Crystal & Space group & System & Theory & Remark & Result \\
\hline
Sc$_3$Te$_4$ & Cmmm & Br on the Te site (5-fold site), 1 in every 16 substituted & r2SCAN meta-GGA & - & unit-cell edge length a 8.368 Å; cell parameter along the b axis 11.53 Å; lattice parameter c 4.122 Å; mean dopant–neighbour distance over the 5 closest atoms 3.019 Å; atomic volume change ΔΩ/Ω$_0$ -0.520 % \\
PdCuAgAu5 & C2/c & - & r2SCAN meta-GGA & doubtful: the k-mesh, or the interpolation on it, may be too coarse & unit-cell edge length a 5.672 Å; cell parameter along the b axis 16.46 Å; lattice parameter c 5.656 Å \\
MgTi$_2$Sn & P4/mmm & - & r2SCAN meta-GGA & - & unit-cell edge length a 4.145 Å; lattice parameter c 4.339 Å \\
TlSn$_2$Br$_5$ & Fmmm & In on the Sn site, 1 in every 8 substituted & r2SCAN meta-GGA & - & unit-cell edge length a 11.95 Å; cell parameter along the b axis 11.95 Å; lattice parameter c 14.56 Å; mean dopant–neighbour distance over the 8 closest atoms 3.156 Å; atomic volume change ΔΩ/Ω$_0$ 0.335 % \\
SrPdF$_5$ & C2/c & - & r2SCAN meta-GGA & doubtful: a missing or small moment may come from starting with too little spin, or none & unit-cell edge length a 9.558 Å; cell parameter along the b axis 6.539 Å; lattice parameter c 8.416 Å \\
ZrSnS3Se & Cm & - & r2SCAN+D3(BJ) & - & unit-cell edge length a 13.46 Å; cell parameter along the b axis 3.696 Å; lattice parameter c 6.490 Å \\
wolframite-type MgWO4 & P2/c & Hf substituting for W, 1 in 8 & r2SCAN meta-GGA & - & unit-cell edge length a 4.691 Å; cell parameter along the b axis 5.706 Å; lattice parameter c 4.974 Å; mean dopant–neighbour distance over the 6 closest atoms 2.069 Å; atomic volume change ΔΩ/Ω$_0$ 1.529 % \\
Rb$_2$ZrCl$_4$Br$_2$ & I4/m & - & HSE06 hybrid DFT & - & unit-cell edge length a 7.437 Å; lattice parameter c 10.88 Å; ρ 3.112 g cm⁻³; mean nearest-neighbour distance 2.726 Å; mean Rb–neighbor distance (12 nearest neighbors) 3.776 Å \\
SbPS4 & C2221 & Bi substituting for Sb, 1 in 8 & r2SCAN meta-GGA & - & unit-cell edge length a 6.910 Å; cell parameter along the b axis 9.288 Å; lattice parameter c 9.949 Å; mean dopant–neighbour distance over the 4 closest atoms 2.721 Å; atomic volume change ΔΩ/Ω$_0$ 0.248 % \\
SnSi$_5$C$_6$ & C222 & - & r2SCAN meta-GGA & - & unit-cell edge length a 4.471 Å; cell parameter along the b axis 13.38 Å; lattice parameter c 4.470 Å \\
MgCdZnSe$_3$ & Imm2 & - & DFT (PBEsol) & - & unit-cell edge length a 4.148 Å; cell parameter along the b axis 4.155 Å; lattice parameter c 17.76 Å; ρ 4.762 g cm⁻³; mean nearest-neighbour distance 2.523 Å; mean Se–neighbor distance (4 nearest neighbors) 2.551 Å \\
monoclinic Sc$_2$O$_3$ & - & - & r2SCAN meta-GGA & - & unit-cell edge length a 13.28 Å; cell parameter along the b axis 3.203 Å; lattice parameter c 8.020 Å \\
CuAsSe$_2$ & Pnma & - & rVV10 & - & unit-cell edge length a 6.332 Å; cell parameter along the b axis 3.923 Å; lattice parameter c 15.06 Å \\
AgCu2PSe4 & I-42m & - & r2SCAN meta-GGA & - & unit-cell edge length a 5.790 Å; lattice parameter c 10.38 Å \\
Sr$_3$Ir$_4$Sn$_4$ & I$\bar{4}$2m & - & r2SCAN meta-GGA & - & unit-cell edge length a 8.113 Å; lattice parameter c 8.113 Å \\
stannite Cu2ZnGeS4 & I-42m & V substituting for Ge, 1 in 4 & r2SCAN meta-GGA & - & unit-cell edge length a 5.290 Å; lattice parameter c 10.59 Å; mean dopant–neighbour distance over the 4 closest atoms 2.249 Å; atomic volume change ΔΩ/Ω$_0$ -0.018 % \\